- diffusion of the interstitial F along the Σ5 (310)[001] symmetric tilt grain boundary in fluorite CoSi2: r2SCAN (remark: not checked against measurements; some host atoms leave their sites in the lowest form) segregation energy from the same defect in bulk CoSi2 (negative if bound) -1.48 eV
- diffusion of the pair of substitutional S and a vacancy on Si sites along the coincidence interface of Si-terminated CoSi2(111) with Si-terminated 3C-SiC(111), matched at 9:13 surface cells, rotated by 13.9°, SiC strained by 1.5% and 1.5%: r2SCAN (remark: this method missed its lab check; an idealized interface) segregation energy from the same defect in bulk CoSi2 (negative if bound) -1.64 eV